{"compound": "La3Ir7Cu2", "space_group": "C2/m", "system": "neutral Cu-on-La antisite (20-fold site), 36-atom cell, from the pure elements", "method": "DFT-r2SCAN", "formation enthalpy [eV]": 5.2}
{"compound": "Ga5InSc6", "space_group": "No. 71", "system": "neutral scandium-on-gallium antisite defect (Sc_Ga) (site 1 of 3), pure-element reservoirs, 24-atom supercell", "method": "N12", "remark": "doubtful: it includes the strain energy of another functional's geometry", "formation enthalpy [eV]": 0.9}
{"compound": "La2Pt3ScSi4", "space_group": "No. 115", "system": "neutral scandium-on-platinum antisite defect (Sc_Pt) (4-fold site), pure-element reservoirs, 30-atom supercell", "method": "DFT-r2SCAN", "formation enthalpy [eV]": 1.8}
{"compound": "Ca2GaGe4Ni3", "space_group": "No. 115", "system": "neutral nickel vacancy (V_Ni) (5-fold site), pure-element reservoirs, 30-atom supercell", "method": "r²SCAN+rVV10", "formation enthalpy [eV]": 1.1}